Relaxed structures from a DFT study of interstitial H near the interface of pseudomorphic Si on Si0.75Ge0.25(001)

They can include metastable forms and reference structures, such as a clean host or a free molecule. Learned potentials proposed many of the starting structures, and made any amorphous part.

A periodic cell (Ge30HSi210, net moment 1 μB), relaxed in HSE06:
241
Lattice="12.287 0 0 0 12.287 0 0 0 32.6992" pbc="T T T"
Si 7.992 0.597 0.68
Si 11.675 1.865 0.685
Si 3.069 3.052 0.704
Si 6.744 4.321 0.683
Ge 10.442 5.519 0.709
Si 1.849 6.737 0.699
Si 5.523 7.991 0.699
Ge 9.209 9.212 0.706
Ge 0.64 10.396 0.682
Si 4.316 11.663 0.705
Si 2.431 4.887 2.042
Si 6.167 6.159 2.039
Ge 0.018 0.017 2.069
Si 3.702 1.216 2.058
Ge 7.382 2.458 2.067
Si 11.075 3.659 2.09
Si 9.845 7.37 2.106
Si 1.244 8.545 2.088
Si 4.905 9.819 2.069
Si 8.553 11.072 2.071
Si 1.894 0.6 3.433
Si 5.524 1.8 3.435
Si 0.613 4.306 3.433
Ge 4.292 5.536 3.412
Si 7.989 6.763 3.412
Si 3.07 9.202 3.433
Si 6.736 10.437 3.433
Si 9.255 3.047 3.452
Si 11.694 7.957 3.452
Ge 10.408 11.664 3.47
Ge 1.237 2.442 4.822
Ge 4.919 3.646 4.842
Ge 8.62 4.914 4.82
Si 0.011 6.124 4.823
Si 3.647 7.374 4.806
Si 7.367 8.585 4.755
Si 11.08 9.787 4.796
Si 2.491 11.053 4.777
Si 6.149 12.275 4.801
Si 9.817 1.243 4.858
Si 4.3 11.694 6.139
Si 7.965 0.632 6.174
Si 11.663 1.821 6.209
Si 3.064 3.063 6.243
Si 6.777 4.276 6.218
Si 10.488 5.502 6.21
Si 1.845 6.732 6.184
Ge 5.534 7.942 6.161
Ge 9.224 9.151 6.161
Ge 0.633 10.449 6.18
Si 3.683 1.198 7.54
Si 1.226 8.563 7.534
Ge 4.929 9.86 7.548
Si 0.006 0.016 7.59
Si 7.379 2.445 7.561
Si 11.094 3.66 7.56
Si 2.46 4.911 7.575
Si 6.143 6.092 7.57
Si 9.817 7.302 7.57
Ge 8.621 11.066 7.566
Si 1.853 0.627 8.927
Si 5.521 1.822 8.879
Si 9.251 3.022 8.894
Si 0.627 4.296 8.943
Si 4.311 5.487 8.929
Si 7.977 6.695 8.912
Ge 11.666 7.978 8.946
Ge 3.037 9.22 8.948
Si 6.775 10.433 8.945
Si 10.481 11.67 8.964
Si 4.879 3.613 10.247
Si 8.633 4.85 10.216
Ge 6.176 0.013 10.309
Si 9.832 1.208 10.297
Si 1.273 2.47 10.292
Si 0.026 6.122 10.322
Ge 7.391 8.566 10.317
Si 11.061 9.843 10.347
Si 2.397 11.087 10.309
Ge 3.692 7.323 10.352
Si 6.864 3.947 11.412
Si 8.045 0.581 11.707
Ge 11.705 1.805 11.669
Si 3.072 3.097 11.691
Ge 10.415 5.546 11.669
Si 1.818 6.743 11.726
Si 5.521 8.03 11.726
Si 9.233 9.226 11.707
Si 0.613 10.439 11.699
Ge 4.246 11.723 11.689
H 6.46 5.199 12.395
Si 7.42 2.392 13.048
Si 3.633 1.277 13.072
Ge 11.065 3.685 13.097
Si 2.468 4.927 13.07
Si 9.785 7.397 13.062
Si 1.245 8.612 13.05
Ge 4.905 9.86 13.117
Si 8.621 11.041 13.076
Si 0.011 12.245 13.085
Si 6.036 6.459 13.348
Si 1.839 0.589 14.434
Ge 5.521 1.864 14.437
Si 9.176 3.114 14.446
Si 0.655 4.307 14.439
Ge 11.654 8.028 14.429
Si 10.449 11.667 14.432
Si 4.233 5.566 14.516
Si 8.01 6.833 14.518
Si 3.036 9.205 14.475
Si 6.795 10.47 14.471
Ge 9.803 1.243 15.814
Ge 1.239 2.45 15.827
Si 4.918 3.731 15.834
Si 8.582 4.941 15.817
Ge 0.013 6.139 15.84
Si 11.043 9.875 15.838
Si 2.447 11.058 15.813
Si 6.14 12.283 15.831
Si 3.653 7.4 15.861
Si 7.389 8.655 15.857
Si 7.949 0.619 17.205
Si 11.658 1.86 17.213
Si 3.102 3.095 17.2
Si 6.754 4.332 17.184
Si 10.413 5.529 17.194
Si 1.85 6.79 17.239
Si 5.527 8.011 17.176
Si 9.221 9.255 17.21
Si 0.606 10.47 17.18
Si 4.289 11.675 17.169
Si 12.28 0.015 18.545
Si 3.693 1.236 18.533
Si 7.361 2.48 18.535
Si 6.138 6.171 18.536
Si 9.824 7.39 18.537
Si 4.907 9.845 18.536
Si 11.043 3.702 18.551
Si 2.461 4.928 18.554
Si 1.212 8.635 18.554
Si 8.594 11.083 18.562
Si 1.843 0.631 19.884
Si 5.527 1.856 19.891
Si 9.203 3.083 19.895
Si 0.609 4.315 19.891
Si 4.303 5.546 19.895
Si 7.981 6.777 19.889
Si 11.661 8.004 19.895
Si 3.066 9.236 19.893
Si 6.747 10.456 19.895
Si 10.44 11.693 19.902
Si 6.141 0.014 21.242
Si 9.825 1.245 21.249
Si 1.225 2.471 21.238
Si 4.913 3.699 21.241
Si 8.594 4.93 21.238
Si 12.284 6.159 21.24
Si 3.681 7.389 21.24
Si 7.364 8.614 21.244
Si 11.047 9.844 21.247
Si 2.455 11.077 21.241
Si 7.984 0.622 22.594
Si 11.671 1.857 22.592
Si 3.067 3.085 22.588
Si 6.755 4.31 22.591
Si 10.44 5.54 22.587
Si 1.84 6.771 22.59
Si 5.524 7.997 22.591
Si 9.207 9.227 22.595
Si 0.61 10.457 22.589
Si 4.297 11.687 22.591
Si 12.283 0.011 23.94
Si 3.682 1.242 23.939
Si 7.37 2.466 23.94
Si 11.056 3.698 23.94
Si 2.454 4.926 23.938
Si 6.139 6.152 23.939
Si 9.826 7.38 23.939
Si 1.225 8.613 23.938
Si 4.911 9.841 23.939
Si 8.596 11.068 23.945
Si 1.84 0.624 25.288
Si 5.527 1.849 25.287
Si 9.214 3.076 25.288
Si 0.613 4.31 25.289
Si 4.298 5.535 25.287
Si 7.985 6.761 25.288
Si 11.67 7.993 25.288
Si 3.069 9.225 25.286
Si 6.753 10.45 25.291
Si 10.442 11.68 25.291
Si 6.139 0.005 26.638
Si 9.828 1.235 26.642
Si 1.227 2.466 26.639
Si 4.913 3.691 26.635
Si 8.597 4.916 26.638
Si 12.284 6.151 26.639
Si 3.684 7.379 26.632
Si 7.372 8.604 26.636
Si 11.057 9.835 26.638
Si 2.456 11.067 26.636
Si 7.982 0.616 27.987
Si 11.674 1.849 27.99
Si 3.073 3.076 27.986
Si 6.754 4.298 27.987
Si 10.441 5.527 27.986
Si 1.844 6.763 27.984
Si 5.529 7.985 27.98
Si 9.215 9.218 27.986
Si 0.617 10.447 27.985
Si 4.297 11.677 27.988
Si 0.006 0.002 29.334
Si 3.686 1.234 29.34
Si 7.366 2.455 29.339
Si 11.058 3.688 29.343
Si 2.46 4.919 29.333
Si 6.135 6.141 29.332
Si 9.824 7.369 29.331
Si 1.233 8.605 29.334
Si 4.918 9.826 29.327
Si 8.601 11.061 29.337
Si 1.847 0.613 30.688
Si 5.526 1.841 30.697
Si 9.21 3.065 30.687
Si 0.623 4.301 30.684
Si 4.297 5.528 30.692
Si 7.977 6.755 30.677
Si 11.673 7.978 30.67
Si 3.085 9.207 30.682
Si 6.755 10.442 30.681
Si 10.449 11.678 30.679
Si 9.835 1.226 32.043
Si 1.233 2.457 32.038
Si 4.903 3.684 32.048
Si 8.574 4.908 32.021
Si 0.021 6.149 32.027
Si 3.686 7.368 32.05
Si 7.344 8.589 32.024
Si 11.057 9.821 32.002
Si 2.501 11.058 32.022
Si 6.147 12.279 32.04

A periodic cell (Ge30HSi210, net moment 1 μB), relaxed in HSE06:
241
Lattice="12.287 0 0 0 12.287 0 0 0 32.6992" pbc="T T T"
Si 7.994 0.605 0.684
Si 11.676 1.875 0.688
Si 3.071 3.061 0.705
Si 6.746 4.33 0.684
Ge 10.446 5.529 0.711
Si 1.852 6.748 0.704
Si 5.525 8.001 0.703
Ge 9.211 9.221 0.712
Ge 0.641 10.406 0.688
Si 4.314 11.673 0.711
Si 2.437 4.897 2.044
Si 6.171 6.168 2.041
Ge 0.02 0.031 2.076
Si 3.699 1.227 2.066
Ge 7.384 2.469 2.068
Si 11.08 3.671 2.092
Si 9.85 7.379 2.111
Si 1.25 8.558 2.096
Si 4.909 9.83 2.075
Si 8.557 11.083 2.078
Si 1.888 0.622 3.447
Si 5.525 1.813 3.436
Si 0.62 4.318 3.436
Ge 4.295 5.55 3.415
Si 7.993 6.775 3.415
Si 3.075 9.222 3.444
Si 6.738 10.451 3.441
Si 9.257 3.062 3.451
Si 11.7 7.968 3.457
Ge 10.411 11.678 3.48
Si 6.152 0.007 4.807
Ge 1.232 2.466 4.845
Ge 4.921 3.659 4.844
Ge 8.623 4.926 4.824
Si 0.021 6.135 4.827
Si 3.654 7.39 4.81
Si 7.372 8.598 4.758
Si 11.089 9.799 4.802
Si 2.495 11.08 4.789
Si 9.819 1.265 4.861
Si 7.969 0.657 6.177
Si 11.648 1.85 6.233
Si 6.777 4.287 6.22
Si 10.498 5.513 6.209
Si 1.855 6.747 6.192
Ge 5.539 7.959 6.165
Ge 9.231 9.164 6.163
Ge 0.641 10.465 6.192
Si 4.302 11.733 6.153
Si 3.071 3.088 6.256
Si 1.239 8.575 7.547
Ge 4.927 9.887 7.538
Si 0.004 0.036 7.594
Si 3.695 1.24 7.572
Si 7.378 2.464 7.575
Si 11.07 3.688 7.597
Si 2.468 4.936 7.594
Si 6.145 6.101 7.568
Si 9.836 7.311 7.564
Ge 8.634 11.089 7.555
Si 1.851 0.646 8.93
Si 5.532 1.869 8.922
Si 9.217 3.059 8.943
Si 7.997 6.687 8.889
Si 6.775 10.472 8.915
Si 0.631 4.311 8.952
Si 4.329 5.506 8.955
Ge 11.677 7.993 8.953
Ge 3.059 9.237 8.963
Si 10.482 11.686 8.969
Ge 7.429 8.591 10.223
Ge 6.179 0.028 10.316
Si 9.825 1.222 10.304
Si 1.268 2.479 10.299
Si 4.916 3.67 10.319
Si 8.574 4.886 10.293
Si 0.05 6.14 10.326
Si 2.394 11.103 10.305
Ge 3.747 7.36 10.384
Si 11.069 9.86 10.351
Si 8.032 0.625 11.719
Ge 11.698 1.812 11.676
Si 3.072 3.092 11.691
Si 6.755 4.265 11.678
Ge 10.429 5.561 11.666
Si 1.851 6.748 11.739
Si 9.224 9.241 11.679
Si 0.62 10.444 11.698
Ge 4.242 11.718 11.679
Si 5.773 8.018 11.89
H 7.009 8.469 12.79
Si 3.633 1.267 13.077
Si 7.392 2.459 13.053
Ge 11.051 3.688 13.1
Si 2.459 4.908 13.078
Si 6.142 6.036 13.111
Si 9.757 7.399 13.051
Si 1.228 8.605 13.05
Ge 4.851 9.868 13.14
Si 8.587 11.051 13.064
Si 0 12.242 13.086
Si 1.833 0.576 14.434
Ge 5.523 1.844 14.445
Si 0.643 4.293 14.438
Si 7.963 6.732 14.445
Ge 11.633 8.013 14.417
Si 10.431 11.649 14.422
Si 9.172 3.096 14.457
Si 4.281 5.508 14.456
Si 3.003 9.19 14.486
Si 6.764 10.462 14.466
Ge 9.801 1.222 15.812
Ge 1.236 2.438 15.827
Si 4.912 3.706 15.84
Si 8.597 4.925 15.827
Ge 0.008 6.128 15.832
Si 3.685 7.359 15.812
Si 7.361 8.593 15.79
Si 11.033 9.858 15.827
Si 2.437 11.049 15.82
Si 6.14 12.268 15.841
Si 7.948 0.604 17.209
Si 11.656 1.839 17.211
Si 3.099 3.074 17.204
Si 6.758 4.31 17.18
Si 10.421 5.508 17.2
Si 1.873 6.761 17.201
Si 5.528 7.989 17.16
Si 9.195 9.209 17.162
Si 0.595 10.453 17.177
Si 4.285 11.661 17.171
Si 3.688 1.217 18.537
Si 7.361 2.464 18.539
Si 2.461 4.912 18.547
Si 6.138 6.151 18.527
Si 9.82 7.372 18.525
Si 1.226 8.608 18.528
Si 4.905 9.823 18.524
Si 8.584 11.043 18.535
Si 12.276 12.283 18.545
Si 11.047 3.68 18.553
Si 1.839 0.613 19.885
Si 5.525 1.839 19.891
Si 9.203 3.067 19.895
Si 0.611 4.299 19.889
Si 4.303 5.531 19.89
Si 7.98 6.761 19.881
Si 11.668 7.985 19.875
Si 3.066 9.217 19.883
Si 6.744 10.435 19.884
Si 10.43 11.663 19.885
Si 9.82 1.221 21.237
Si 1.225 2.455 21.237
Si 4.912 3.685 21.238
Si 8.594 4.917 21.235
Si 12.282 6.145 21.233
Si 3.681 7.374 21.235
Si 7.364 8.598 21.238
Si 11.053 9.823 21.233
Si 2.455 11.058 21.236
Si 6.141 12.282 21.236
Si 7.982 0.608 22.589
Si 11.667 1.839 22.583
Si 3.068 3.072 22.586
Si 6.755 4.299 22.588
Si 10.44 5.529 22.583
Si 1.838 6.759 22.584
Si 5.523 7.985 22.587
Si 9.21 9.212 22.586
Si 0.61 10.442 22.583
Si 4.297 11.673 22.586
Si 12.284 -0.001 23.935
Si 3.684 1.23 23.935
Si 7.37 2.454 23.936
Si 11.055 3.685 23.933
Si 2.453 4.916 23.934
Si 6.14 6.142 23.937
Si 9.827 7.37 23.936
Si 1.225 8.601 23.935
Si 4.913 9.83 23.936
Si 8.6 11.055 23.939
Si 1.84 0.616 25.284
Si 5.527 1.842 25.285
Si 9.213 3.069 25.285
Si 0.611 4.301 25.284
Si 4.297 5.528 25.284
Si 7.985 6.755 25.286
Si 11.67 7.986 25.286
Si 3.069 9.217 25.284
Si 6.756 10.441 25.287
Si 10.443 11.672 25.288
Si 6.142 -0.001 26.636
Si 9.83 1.229 26.64
Si 1.228 2.46 26.636
Si 4.914 3.685 26.633
Si 8.598 4.91 26.636
Si 12.285 6.144 26.637
Si 3.685 7.373 26.631
Si 7.374 8.598 26.635
Si 11.059 9.83 26.637
Si 2.458 11.061 26.634
Si 7.984 0.614 27.986
Si 11.675 1.847 27.989
Si 3.074 3.073 27.985
Si 6.754 4.297 27.986
Si 10.441 5.525 27.986
Si 1.844 6.76 27.983
Si 5.529 7.983 27.98
Si 9.215 9.217 27.987
Si 0.617 10.446 27.984
Si 4.299 11.674 27.987
Si 0.008 0.002 29.334
Si 3.689 1.233 29.339
Si 7.368 2.454 29.339
Si 11.06 3.688 29.344
Si 2.461 4.919 29.333
Si 6.137 6.141 29.333
Si 9.826 7.369 29.332
Si 1.235 8.604 29.334
Si 4.92 9.826 29.328
Si 8.602 11.062 29.338
Si 1.848 0.616 30.689
Si 5.528 1.844 30.698
Si 9.211 3.068 30.688
Si 0.625 4.305 30.686
Si 4.298 5.532 30.693
Si 7.978 6.759 30.678
Si 11.674 7.983 30.672
Si 3.085 9.21 30.683
Si 6.756 10.446 30.684
Si 10.451 11.682 30.681
Si 9.837 1.231 32.045
Si 1.236 2.462 32.039
Si 4.906 3.689 32.048
Si 8.578 4.913 32.023
Si 0.025 6.157 32.029
Si 7.346 8.595 32.028
Si 11.06 9.828 32.006
Si 2.502 11.063 32.025
Si 6.147 12.284 32.045
Si 3.689 7.373 32.052

A periodic cell (Ge30HSi210, charge -1), relaxed in HSE06:
241
Lattice="12.287 0 0 0 12.287 0 0 0 32.6992" pbc="T T T"
Si 7.989 0.604 0.685
Si 11.672 1.873 0.689
Si 3.068 3.06 0.707
Si 6.742 4.329 0.686
Ge 10.442 5.528 0.712
Si 1.849 6.746 0.706
Si 5.522 8 0.705
Ge 9.207 9.22 0.714
Ge 0.637 10.404 0.689
Si 4.311 11.671 0.713
Si 2.433 4.895 2.047
Si 6.166 6.167 2.044
Ge 0.014 0.028 2.077
Si 3.694 1.226 2.068
Ge 7.379 2.467 2.072
Si 11.076 3.67 2.094
Si 9.845 7.378 2.113
Si 1.246 8.557 2.099
Si 4.904 9.829 2.079
Si 8.551 11.082 2.08
Si 1.883 0.618 3.448
Si 5.52 1.811 3.441
Si 0.615 4.317 3.438
Ge 4.291 5.549 3.42
Si 7.987 6.775 3.42
Si 3.071 9.22 3.449
Si 6.734 10.449 3.445
Si 9.253 3.063 3.454
Si 11.694 7.967 3.46
Ge 10.404 11.677 3.482
Si 6.145 0.004 4.813
Ge 1.227 2.462 4.845
Ge 4.915 3.656 4.849
Ge 8.615 4.925 4.83
Si 0.018 6.134 4.829
Si 3.649 7.388 4.817
Si 7.365 8.596 4.765
Si 11.082 9.799 4.805
Si 2.49 11.078 4.794
Si 9.814 1.265 4.863
Si 7.965 0.658 6.18
Si 11.643 1.848 6.235
Si 6.768 4.292 6.229
Si 10.493 5.514 6.21
Si 1.847 6.745 6.197
Ge 5.533 7.959 6.176
Ge 9.225 9.164 6.169
Ge 0.634 10.459 6.195
Si 4.298 11.724 6.162
Si 3.061 3.086 6.258
Si 0.001 0.033 7.596
Si 3.691 1.237 7.573
Si 7.371 2.464 7.578
Si 11.065 3.688 7.599
Si 2.47 4.932 7.596
Si 6.124 6.098 7.583
Si 9.83 7.308 7.569
Si 1.242 8.577 7.554
Ge 4.907 9.878 7.558
Ge 8.626 11.091 7.56
Si 1.85 0.638 8.933
Si 5.526 1.869 8.928
Si 9.211 3.062 8.945
Si 0.626 4.313 8.95
Si 7.985 6.694 8.889
Si 6.772 10.461 8.917
Si 4.295 5.538 8.973
Ge 11.675 7.99 8.953
Ge 3.056 9.183 8.991
Si 10.48 11.682 8.971
Ge 7.428 8.592 10.234
Ge 6.175 0.022 10.316
Si 9.822 1.222 10.303
Si 1.267 2.478 10.296
Si 4.905 3.683 10.307
Si 8.563 4.891 10.293
Si 0.049 6.139 10.332
Si 2.4 11.085 10.294
Si 11.066 9.855 10.356
Ge 3.869 7.388 10.477
Si 8.032 0.622 11.72
Ge 11.699 1.811 11.673
Si 3.07 3.099 11.689
Si 6.743 4.269 11.675
Ge 10.425 5.562 11.66
Si 1.874 6.756 11.693
Si 9.221 9.238 11.689
Si 0.625 10.441 11.692
Ge 4.237 11.712 11.682
Si 5.889 8.061 11.974
H 7.156 8.505 12.908
Si 7.39 2.463 13.044
Si 1.24 8.593 13.032
Si 3.635 1.27 13.066
Ge 11.049 3.69 13.095
Si 2.453 4.925 13.061
Si 6.15 6.041 13.113
Si 9.766 7.4 13.052
Ge 4.862 9.865 13.135
Si 8.597 11.052 13.065
Si 0.007 12.239 13.081
Si 1.839 0.577 14.428
Ge 5.524 1.844 14.44
Si 0.647 4.297 14.428
Si 4.282 5.508 14.442
Si 7.969 6.747 14.437
Ge 11.647 8.012 14.405
Si 10.437 11.654 14.418
Si 9.17 3.099 14.453
Si 3.008 9.195 14.472
Si 6.775 10.453 14.456
Ge 9.802 1.224 15.808
Ge 1.237 2.44 15.819
Si 4.91 3.709 15.831
Si 8.598 4.933 15.818
Ge 0.012 6.129 15.827
Si 3.689 7.363 15.8
Si 7.369 8.596 15.79
Si 11.037 9.855 15.819
Si 2.438 11.046 15.813
Si 6.146 12.262 15.83
Si 7.947 0.606 17.203
Si 11.658 1.842 17.205
Si 3.101 3.073 17.198
Si 6.76 4.311 17.17
Si 10.423 5.507 17.194
Si 1.879 6.762 17.193
Si 5.532 7.99 17.153
Si 9.199 9.21 17.162
Si 0.596 10.454 17.171
Si 4.288 11.662 17.161
Si 3.689 1.216 18.529
Si 7.361 2.466 18.532
Si 11.05 3.683 18.549
Si 2.464 4.912 18.541
Si 6.139 6.151 18.519
Si 9.825 7.372 18.521
Si 1.228 8.608 18.521
Si 4.906 9.824 18.516
Si 8.588 11.046 18.53
Si 12.276 12.284 18.54
Si 1.84 0.613 19.88
Si 5.525 1.839 19.884
Si 9.204 3.069 19.889
Si 0.614 4.3 19.885
Si 4.306 5.531 19.884
Si 7.981 6.762 19.875
Si 11.671 7.984 19.87
Si 3.068 9.218 19.876
Si 6.746 10.436 19.878
Si 10.431 11.666 19.882
Si 9.82 1.223 21.234
Si 1.227 2.455 21.233
Si 4.912 3.685 21.233
Si 8.594 4.918 21.231
Si 12.284 6.145 21.23
Si 3.682 7.374 21.23
Si 7.365 8.598 21.232
Si 11.054 9.824 21.229
Si 2.455 11.058 21.231
Si 6.141 12.282 21.231
Si 7.982 0.608 22.585
Si 11.668 1.841 22.58
Si 3.068 3.072 22.583
Si 6.755 4.299 22.584
Si 10.44 5.53 22.579
Si 1.84 6.759 22.581
Si 5.524 7.985 22.583
Si 9.211 9.212 22.581
Si 0.61 10.443 22.579
Si 4.298 11.673 22.582
Si 12.283 -0.001 23.932
Si 3.683 1.229 23.932
Si 7.37 2.454 23.933
Si 11.055 3.686 23.93
Si 2.453 4.916 23.932
Si 6.139 6.142 23.933
Si 9.826 7.37 23.932
Si 1.225 8.602 23.932
Si 4.912 9.829 23.932
Si 8.599 11.055 23.935
Si 1.84 0.616 25.282
Si 5.527 1.841 25.282
Si 9.213 3.069 25.283
Si 0.61 4.302 25.282
Si 4.297 5.528 25.282
Si 7.985 6.755 25.283
Si 11.669 7.986 25.283
Si 3.069 9.217 25.281
Si 6.755 10.441 25.284
Si 10.442 11.672 25.285
Si 9.829 1.229 26.638
Si 1.227 2.46 26.634
Si 4.912 3.684 26.632
Si 8.597 4.91 26.634
Si 12.283 6.144 26.635
Si 3.683 7.373 26.63
Si 7.372 8.598 26.633
Si 11.057 9.829 26.636
Si 2.456 11.061 26.632
Si 6.14 12.285 26.634
Si 7.982 0.613 27.985
Si 11.673 1.846 27.988
Si 3.072 3.073 27.984
Si 6.753 4.296 27.985
Si 10.439 5.524 27.984
Si 1.842 6.76 27.982
Si 5.528 7.983 27.978
Si 9.214 9.216 27.985
Si 0.616 10.445 27.983
Si 4.297 11.674 27.986
Si 0.005 0.002 29.334
Si 3.686 1.232 29.338
Si 7.366 2.453 29.338
Si 11.057 3.687 29.343
Si 2.459 4.919 29.333
Si 6.135 6.14 29.332
Si 9.823 7.368 29.331
Si 1.233 8.604 29.334
Si 4.918 9.825 29.327
Si 8.6 11.061 29.337
Si 1.846 0.615 30.689
Si 5.525 1.843 30.698
Si 9.208 3.067 30.688
Si 0.622 4.305 30.686
Si 4.295 5.531 30.694
Si 7.975 6.759 30.679
Si 11.671 7.982 30.672
Si 3.083 9.21 30.684
Si 6.753 10.445 30.684
Si 10.448 11.681 30.681
Si 9.834 1.23 32.045
Si 1.232 2.461 32.04
Si 4.903 3.688 32.049
Si 8.574 4.912 32.024
Si 0.022 6.156 32.03
Si 7.343 8.594 32.029
Si 11.056 9.826 32.006
Si 2.499 11.062 32.026
Si 6.144 12.283 32.045
Si 3.686 7.373 32.053
